DFT results

Tl3AsS3 (R3m) by GLLB-SC → directionally averaged hole effective mass (harmonic mean) 0.465 m_e
PbCaZr2O6 (P4/mmm, #123) by GGA-PBE (remark: doubtful) → directionally averaged hole effective mass (harmonic mean) 1.867 m_e
BiSb5Te9, freestanding sheet by WC → directionally averaged hole effective mass (harmonic mean) 0.924 m_e
ZrSiC2 (P3m1) by GGA-PBEsol → directionally averaged hole effective mass (harmonic mean) 1.155 m_e
ordered Sn0.25Ge0.75O2 (Cmmm, #65), -1.2% uniaxial strain along [010] by revPBE+D3(BJ) → directionally averaged hole effective mass (harmonic mean) 1.429 m_e
ordered W0.5Mo0.5SSe (Cm, #8), +1.5% biaxial strain in the (100) plane by r2SCAN+D3(BJ) → directionally averaged hole effective mass (harmonic mean) 0.705 m_e, total energy per atom referenced to zero strain 6.659 meV atom⁻¹, mean biaxial stress (tension positive) 3.736 GPa
K4ZnSb2 (C2221, #20) by r²SCAN (remark: doubtful) → directionally averaged hole effective mass (harmonic mean) 1.118 m_e
ordered Mg0.4Cd0.4Hg0.2S (P3m1, #156), on the lattice of Mg2Cd2HgSe5 by GGA-PBE → directionally averaged hole effective mass (harmonic mean) 0.311 m_e
ordered Ge0.75Si0.25O2 (Cmmm, #65), +0.5% biaxial strain in the (001) plane by r²SCAN → directionally averaged hole effective mass (harmonic mean) 1.304 m_e, total energy per atom referenced to zero strain 0.472 meV atom⁻¹, mean biaxial stress (tension positive) 2.165 GPa
BaHg2Si2Se7 (Pc, #7) by GGA-PBEsol → directionally averaged hole effective mass (harmonic mean) 0.783 m_e
PbCdF4 (P4/mmm, #123) by GGA-PBE → directionally averaged hole effective mass (harmonic mean) 2.342 m_e, isotropic shear modulus μ (Hill approximation) 18.64 GPa, aggregate Young's modulus Y (VRH) 51.84 GPa, second-order elastic constant C11 107.9 GPa, second-order elastic constant C12 67.76 GPa
Mg2SSe (R-3m), -2.4% biaxial strain in the (11-20) plane by mBJ → directionally averaged hole effective mass (harmonic mean) 0.495 m_e
Sc5InN6 (P2/m, #10), +2.4% biaxial strain in the (001) plane by GGA-PBE → directionally averaged hole effective mass (harmonic mean) 0.431 m_e, total energy per atom referenced to zero strain 18.04 meV atom⁻¹, mean biaxial stress (tension positive) 9.855 GPa
ordered Al0.5Ga0.5P0.5As0.5 (Pmc21, #26) by LAK → directionally averaged hole effective mass (harmonic mean) 0.330 m_e
W2Mo2Se3Te5 (P3m1), -1.6% biaxial strain in the (0001) plane by LDA → directionally averaged hole effective mass (harmonic mean) 0.760 m_e
GaAl6NAs6 (Cm, #8) by AM05 → directionally averaged hole effective mass (harmonic mean) 0.207 m_e
ZnSiN2 (R3m, #160) by GGA-PBEsol → directionally averaged hole effective mass (harmonic mean) 0.567 m_e, isotropic shear modulus μ (Hill approximation) 93.26 GPa, aggregate Young's modulus Y (VRH) 239.6 GPa, second-order elastic constant C11 336.2 GPa, second-order elastic constant C12 121.8 GPa
Be2AsI (P3m1, #156) by PBE+D3(BJ) → directionally averaged hole effective mass (harmonic mean) 0.418 m_e, isotropic shear modulus μ (Hill approximation) 23.15 GPa, aggregate Young's modulus Y (VRH) 57.69 GPa, second-order elastic constant C11 130.7 GPa, second-order elastic constant C12 42.79 GPa
PbAl2TiO6 (R32), at 6 GPa by LDA → directionally averaged hole effective mass (harmonic mean) 1.388 m_e
SiGe (C2/m), -1.5% biaxial strain in the (100) plane by GGA-PBE → directionally averaged hole effective mass (harmonic mean) 0.142 m_e, total energy per atom referenced to zero strain 5.613 meV atom⁻¹, mean biaxial stress (tension positive) -2.730 GPa
Tl3BiSe3 (R3m) by LDA → directionally averaged hole effective mass (harmonic mean) 0.390 m_e
zinc-blende AlP (F-43m), +1.5% shear strain between [110] and [001] by GGA-PBEsol → directionally averaged hole effective mass (harmonic mean) 0.344 m_e, total energy per atom referenced to zero strain 0.850 meV atom⁻¹, shear stress τ 0.888 GPa
ordered WS0.75Se1.25 (Pm, #6), +3.6% shear strain between [010] and [001] by LDA → directionally averaged hole effective mass (harmonic mean) 0.775 m_e, total energy per atom referenced to zero strain 1.543 meV atom⁻¹, shear stress τ 0.710 GPa
ordered Ti0.5Hf0.5SnO4 (P-1, #2) by BLYP → directionally averaged hole effective mass (harmonic mean) 1.853 m_e
LaSO (Cmce, #64), +1.5% uniaxial strain along [100] by PBEsol+D3(BJ) (remark: doubtful) → directionally averaged hole effective mass (harmonic mean) 0.829 m_e
SnPtS4 (C2/m), +1.5% biaxial strain in the (001) plane by LDA (remark: doubtful) → directionally averaged hole effective mass (harmonic mean) 0.702 m_e
ZrGeSi2O8 (C2/m, #12), at 6 GPa by GGA-PBEsol → directionally averaged hole effective mass (harmonic mean) 1.466 m_e
PbMg3S4 (R3m, #160), at 3 GPa by BLYP (remark: doubtful) → directionally averaged hole effective mass (harmonic mean) 2.105 m_e
Na3Ca2Cl7 (I4/mmm) by LDA → directionally averaged hole effective mass (harmonic mean) 2.574 m_e
ScGaAl2N4 (P-42m) by LDA → directionally averaged hole effective mass (harmonic mean) 2.682 m_e
ordered Ga0.5Al0.5Sb (Cm, #8), +3.6% uniaxial strain along [100], other dimensions held by GGA-PBE → directionally averaged hole effective mass (harmonic mean) 0.083 m_e
SrCaO2 (P4/mmm) by GGA-PBEsol (remark: doubtful) → directionally averaged hole effective mass (harmonic mean) 0.829 m_e